Simulation summary

monoclinic Ga₂O₃, (Be_Ga–Cl_O) defect complex, charge +1, spin 1/2, on the Ga site with 4 O at a mean 1.84 Å and the O site with 3 Ga at a mean 1.91 Å, about C1 symmetry, nucleus: Ga with 6 O at 1.91 to 2.10 Å, 2.1 Å from the atom with the most spin / DD-PBE0 on HSE06 geometries / Voronoi atomic spin population ρ: -0.005 electrons
gas-phase formation of PtClF₅ and BCl₂F from PtF₆ and BCl₃ via ligand exchange / ωB97X-D3(BJ) / transition-state entropy at 298 K and 1 bar relative to the separated reactants, triplet path, step 1 of 2: -134.0 J/(mol K) / ΔZPE‡ (triplet path, step 1 of 2, relative to separated reactants): -0.7 kJ mol⁻¹
InP [F-43m], Si substituting for In at an undissociated screw dislocation, Burgers vector 1/2⟨110⟩, line along ⟨110⟩, core structure: glide set, reconstructed with a double period, one defect per 16.7 Å of line / HSE06 on r2SCAN geometries (remark: the same calculation in r2SCAN missed its lab check in Si) / dislocation binding energy for a Fermi level 0.55 eV above the valence band maximum, positive if attractive: 0.23 eV / dislocation binding energy for a Fermi level 1.25 eV above the valence band maximum, positive if attractive: 0.38 eV
CoF2(110), reaction CoCl* + F* + HCl(g) → CoCl2* + HF(g) at a top Co atom (originally bonded to 5 F), 1.25 nm² cell / rev-vdW-DF2//r2SCAN+rVV10 (remark: not checked against measurements; a structure isn't fully relaxed; its electronic state is in doubt) / reaction energy of the ligand uptake step: -0.35 eV
clean Si(100) surface with the p(2×2) buckled-dimer reconstruction, one impact of a neutral 50 eV Kr atom, normal incidence, impact parameters 1.79 Å to top-layer Si and 0.84 Å to Si at depth 1.4 Å, slab at 0 K, depth measured from the topmost host atom, positive inward / r2SCAN molecular dynamics (remark: one trajectory, not a mean) / E_kin,slab(t = 38.1 fs): 6.65 eV / E_kin,slab(t = 39.6 fs): 8.47 eV / E_kin,slab(t = 116.7 fs): 16.30 eV / E_kin,slab(t = 314.7 fs): 11.72 eV / E_kin,slab(t = 524.7 fs): 8.34 eV / E_kin,slab(t = 704.7 fs): 9.61 eV
GaP [F-43m], P PKA, one 14.3 eV recoil event along [0.75 0.4 1] in a 144-atom cell at 0 K, 4-fold coordinated by Ga, launched 54° from the vector to a bonded neighbour, initial line of flight passing 1.3 Å from the P atom 3.6 Å ahead / r2SCAN molecular dynamics / primary knock-on atom (PKA) kinetic energy Ek at a simulation time of 434.44 fs: 0.23 eV / primary knock-on atom (PKA) kinetic energy Ek at a simulation time of 653.79 fs: 0.38 eV
(101)-oriented alpha-cristobalite SiO₂ with a silanol number of 4.9 OH/nm2 (all single silanols), reaction O-AlMe2* + MeOH → O-AlMe(OMe)* + CH4 (co-reactant's ligand exchange; following O-H* + AlMe3 → O-AlMe2* + CH4; the grafted Al is bonded to one O and one OH of the surface), computational cell spanning 1.63 nm^2 / r2SCAN+rVV10 (remark: not checked against measurements) / E_ads before reaction (negative = bound): -1.05 eV / ΔE_rxn (separated reactants → separated products): -1.02 eV / reaction energy from separated reactants to separated products at the most favorable site found: -1.94 eV / reaction energy ΔEr before product desorption, referenced to the separated reactants: -1.34 eV / energy of desorption of the volatile reaction product: 0.32 eV
gas-phase formation of PtH(CH₂CHCH₂) and GeH₃CH₂CHCH₂ from Pt(CH₂CHCH₂)₂ and GeH₄ via ligand exchange / transition-state theory with Eckart tunneling on PW6B95-D3(BJ)//ωB97X-D3(BJ) (remark: not checked against measurements) / log10(k∞/cm³ molecule⁻¹ s⁻¹) at 100 °C: -25.3 / log10(k∞/cm³ molecule⁻¹ s⁻¹) at 200 °C: -22.8 / log10(k∞/cm³ molecule⁻¹ s⁻¹) at 300 °C: -21.1 / log10(k∞/cm³ molecule⁻¹ s⁻¹) at 400 °C: -19.9
(001)-(2×1) surface of Si, clean away from the reaction site, reaction F* + H* → HF(g) (recombinative desorption) at facing atoms of two dimer rows (Si-F and Ge-H), 2.36 nm² simulation cell / r2SCAN+rVV10 (remark: this method missed its lab check on barriers; a bare dimer is flat rather than buckled in some state; a spin crossing wasn't calculated; a state with two lone dangling bonds may have a lower, spin-polarized form) / activation energy barrier (Ea): 2.99 eV / ΔE‡_rev (adsorbed products): 0.44 eV
initially clean Mo(100) surface with S at a coverage of 10.1 × 10¹⁴ cm⁻², recoil ejection of Mo from the surface, Mo launched straight out along the surface normal, E_recoil = 11.1 eV, 9×Mo-Mo + 4×Mo-S bonds, 1.56 Å under the highest atom, A = 0.79 nm², T = 0 K, one run / r2SCAN molecular dynamics / potential energy change at 12.8 fs: 1.65 eV / potential energy change at 23.74 fs: 3.33 eV / potential energy change at 38.67 fs: 4.10 eV / potential energy change at 52.04 fs: 5.14 eV / potential energy change at 69.43 fs: 6.04 eV / potential energy change at 88.99 fs: 6.78 eV
reaction AlH3(N(CH3)3)* → AlH2(N(CH3)3)* + H* on Al-terminated Al3Ti(110) precovered with 3.6 CH3CH(CH3)O per nm², periodic surface cell of 1.4 square nanometres / harmonic transition-state theory on r2SCAN+rVV10//rev-vdW-DF2 (remark: the same calculation in rev-vdW-DF2 missed its lab check on clean surfaces' barriers; the layer rearranges into a higher form than its reference, and a lower one may exist; may be too fast, as any rise to the separated fragments isn't counted) / log10 of the forward rate constant in s⁻¹ at 200 °C: 12.9 / log10 of the forward rate constant in s⁻¹ at 300 °C: 13.0 / log10 of the forward rate constant in s⁻¹ at 400 °C: 13.1 / log10 of the reactive sticking coefficient at 300 °C, neglecting site blocking by the layer: 0.0
hydrogen interstitial defect in a-In-La-O, In/La = 5/1 / DFT-HSE06 (remark: a learned potential made the glass; probably too shallow; leaves out levels buried in the valence band) / σ of the occupied KS level of H over sites, charge -1: 0.29 eV
solution-phase (water) oxidation of the Si-C bond of Si(OSiH₃)(OH)₂-CH₃, a low-k organosilicate cluster model, by HO₂⁻, 3 extra explicit H2O, [etchant] = 1 M, multistep oxidation pathway / ωB97M-V/SMD//B3LYP-D4 (remark: this method missed its lab check; probably too high, as this functional overestimates saddles with a long O-O bond) / electronic energy of the second transition state relative to the separated reactants, C-O forms, Si-C breaks, O-O breaks and H transfer: 51.9 kJ mol⁻¹
Al₃Ni₂ [P-3m1], freestanding [2-1-10]-oriented nanowire, 1.08 nm in diameter,, 27-atom Al₁₆Ni₁₁ repeat unit / RPBE on rescaled r2SCAN geometries (remark: this method missed its lab check on elements' work functions) / Φ: 4.07 eV
amorphous In-Ga-Zn-O (In:Ga:Zn = 1:4:1), Ga atom (with a share of the trapped electrons; neighbours O at 1.92 and 2.04 Å; nearest metal Zn at 2.68 Å; 2.22 Å from the defect) at an O vacancy holding one H (charge -1; as H on metal; the missing O was bonded to 1 In, 2 Ga and 1 Zn; nearest metals Zn at 2.1 Å, In at 2.2 Å, Ga at 2.2 Å, Ga at 2.8 Å and Zn at 3.1 Å) / DFT-r2SCAN (remark: such values missed their lab check; a learned potential made the glass; it may ionize in a larger cell; metals trap two of the electrons, and in HSE06 such forms are almost never as stable as charge +1; the sign means little, as η is near 1) / ⁷¹Ga NMR quadrupolar coupling parameter C_Q: 33.3 MHz / EFG asymmetry parameter η: 0.92
amorphous ternary oxide containing indium and gallium in a mole ratio of 2 to 1, O atom (bonded to 2 In and 1 Ga at 1.87 to 2.13 Å), defect-free, melt-quenched sample 6 / LAK on r2SCAN geometries (remark: such values missed their lab check; a learned potential made the glass) / NQCC C_Q for ¹⁷O: 4.51 MHz
clean (111) surface of aluminum, surface Al atom (bonded to 6 Al, and to F of the adsorbate; 0.4 Å above the adsorbate-free surface's top heavy atom; one of 2 alike) beside reacted F2 (split into 2 × F (on Al)), 0.91 nm⁻² coverage / r2SCAN+rVV10 (remark: other products may be lower) / shortest Al–Al bond: 2.85 Å / d_max(Al–Al): 2.87 Å / interatomic distance of the Al-F bond (substrate to adsorbate): 1.68 Å
gaseous Co(CO)2(NO)(PMe3), name: dicarbonyl(nitrosyl)(trimethylphosphine)cobalt / binary-encounter-Bethe (BEB) theory on Hartree-Fock orbitals with an ωB97M-V threshold (remark: not checked against measurements; its ionization threshold is unsure; spin-contaminated) / total ionization cross section at an incident electron energy of 50 eV: 18.8 Å² / total ionization cross section at an incident electron energy of 70 eV: 20.9 Å² / total ionization cross section at an incident electron energy of 100 eV: 21.3 Å² / total ionization cross section at an incident electron energy of 200 eV: 18.2 Å² / total ionization cross section at an incident electron energy of 500 eV: 11.4 Å² / total ionization cross section at an incident electron energy of 1000 eV: 7.12 Å²
hafnium-doped zinc blende ZnO, 4.17% of cation sites, with vacancy compensation on 4.17% of cation sites, no applied stress, one SQS realization with cell contents Zn₄₄Hf₂O₄₈ / r2SCAN+rVV10 / mean Hf charge state from Bader partitioning, positive for electron loss: 2.62 e / mean Zn charge state from Bader partitioning, positive for electron loss: 1.28 e / mean O charge state from Bader partitioning, positive for electron loss: -1.28 e
threefold-coordinated Ge atom with one dangling bond and three Ge neighbours, near the interface between SiO₂ and Ge(001), 1.1 Å into the Ge from interface 2, total charge 0, reaction: Ge-H → bare Ge + H in a nearby bond / r2SCAN + transition-state theory with a kT/h prefactor (remark: one path at one site in one model; the products have a lower arrangement; not checked against measurements) / log10 of the backward rate constant in s⁻¹, including ZPE correction, at 125 °C: 6.3 / log10 of the backward rate constant in s⁻¹, including ZPE correction, at 400 °C: 9.2
polar orthorhombic (Pca21) Hf0.5Zr0.5O2 with Ba on 3.12% of the cation sites and Ta on 6.25% of the cation sites, stress-free, one quasi-random Zr15Hf14Ta2BaO64 cell / r2SCAN+rVV10 (remark: not checked against measurements) / bulk modulus K (VRH): 205 GPa / Hill shear modulus, GH: 107 GPa
near-interface V_O in a Hf₀.₅Zr₀.₅O₂/SiO₂/Si(001) heterostructure, 4.6 Å into the amorphous Hf0.5Zr0.5O2 from interface 2, the first interface of SiO2 with Hf0.5Zr0.5O2, at a site bonded to 2 Hf + 1 Zr / HISS (remark: one site in one model; a nearby site is lower; a lower state of another sort isn't counted; not converged with the cell's size; a lower structure may be missing; the same calculation in HSE06 missed its lab check) / effective correlation energy U_eff at charge state +1: 0.09 eV
homogeneous gas-phase protolytic reaction between Ta(OH)Br₄ and H₂O producing Ta(OH)₂Br₃ and HBr / r2SCAN-D4//ωB97X-D3(BJ) (remark: the same calculation in ωB97M-V missed its lab check on activation energies) / ΔH‡ (298 K, singlet path, vs. separated reactants): -8.4 kJ mol⁻¹
monoclinic HfO₂, (Sn_Hf–W_Hf) defect complex, lowest-energy configuration for each charge state / DFT-HSE06 (remark: its two charges lie on unlike sites or axes; not checked against measurements) / (+1/+2) double donor level above the valence band: 2.93 eV / pressure coefficient of ε(+2/+1) − EV: -3 meV/GPa / pressure coefficient of EC − ε(+2/+1): 4 meV/GPa